Compound  Space group  System  Theory  Result
In₂Al₄P₃As₃  Cm  -  r2SCAN meta-GGA  harmonic mean of the directional hole effective masses 0.276 m0; formation energy referenced to the Cm phases of In₂PAs and Al₂PAs 16.82 meV/atom
Bi₃SbTe₆  Pm  two-dimensional crystal, 1-layer slab  GLLB-SC  harmonic mean of the directional hole effective masses 0.578 m0